Computed values

Q: What does r²SCAN+rVV10 give for a slab model of the tetragonal Hf0.5Zr0.5O2 (112) surface (P42/nmc, free-standing, 8 cation layers) (4 H2O adsorbed on each side of the slab per 37 Å² cell, Hf and Zr on alternating planes, indexed to a 3.6 × 3.6 × 5.2 Å bulk cell) (remark: not checked against measurements; it may have no barrier to the lower form; only metastable)?
A: The cation interlayer distance d_1,2, counted from the surface and averaged over the two sides of the slab is 1.827 Å, the cation interlayer distance d_2,3, counted from the surface and averaged over the two sides of the slab is 1.820 Å, the cation interlayer distance d_3,4, counted from the surface and averaged over the two sides of the slab is 1.831 Å and the cation interlayer distance d_4,5, counted from the surface and averaged over the two sides of the slab is 1.807 Å.

Task: estimate the r²SCAN+rVV10 result for a vacuum-separated HfO2 (100) slab containing 6 cation layers and constructed from the monoclinic structure (space group P21/c) (27 Å² surface cell, 1 × (one O swapped for 2 F) on each of the top and bottom faces) (remark: not checked against measurements).
Answer: cation interlayer distance d_1,2, counted from the surface and averaged over the two sides of the slab 2.260 Å, cation interlayer distance d_2,3, counted from the surface and averaged over the two sides of the slab 2.783 Å and cation interlayer distance d_3,4, counted from the surface and averaged over the two sides of the slab 2.235 Å

Task: estimate the r²SCAN+rVV10 result for a free-standing (010) slab of polar orthorhombic (Pca21) ZrO2 with 6 cation layers (bulk polarization along c, pristine surfaces) (remark: not checked against measurements).
Answer: cation interlayer distance d_1,2, counted from the surface and averaged over the two sides of the slab 2.276 Å, cation interlayer distance d_2,3, counted from the surface and averaged over the two sides of the slab 2.713 Å and cation interlayer distance d_3,4, counted from the surface and averaged over the two sides of the slab 2.340 Å